First-principles data

We ran DD-PBE0 on HSE06 geometries on the Zn_Ga-Fe_Ga complex in hexagonal gallium nitride (charge -1, spin 5/2, about Cs symmetry, nucleus: Ga with 4 N at 1.94 to 1.95 Å, 3.19 Å from the atom with the most spin) and found that its ⁶⁹Ga nuclear quadrupole coupling eQV_zz/h is -2.04 MHz and its N↑ − N↓ in the atom's Voronoi cell is 0.009 electrons.